Computed values

Crystal  Case  Method  Remark  Backward pull on the departing fragment at 123.71 fs [eV/Å]  Backward pull on the departing fragment at 193.58 fs [eV/Å]  Backward pull on the departing fragment at 243.68 fs [eV/Å]  Backward pull on the departing fragment at 284.27 fs [eV/Å]  Backward pull on the departing fragment at 380.06 fs [eV/Å]
monoclinic HfO2(-111), starting from the bare surface, with 2 Cl put in place of O at 3.1 per nm²  recoil ejection of Hf from the surface, kick along the outward normal to the Hf atom, which has 4 Hf-O and 2 Hf-Cl bonds to the surface and lies 2.33 Å below the highest atom, 1.31 nm² cell at 0 K, one trajectory after a recoil of 21.91 eV, the departing fragment being the kicked atoms with any ligands that hung on them, less any that have broken away  r2SCAN molecular dynamics  may be off, as the trajectory didn't conserve energy well  4.74  -3.04  -1.41  3.89  2.86